Simulation summary

DFT-r2SCAN run on single F atom inserted into amorphous W2N, mean over cells, at the most stable site (remark: a most stable site has a host atom moved to another place, and a lower one may have been missed; a learned potential made the glass) finished: CN of F = 4.3